Calculated properties

According to DFT-PBEsol, FeCoPd6 (P4/mmm, tetragonal) (-0.75% biaxial strain in the (001) plane) has a strain normal to the (001) plane of 0.983 %.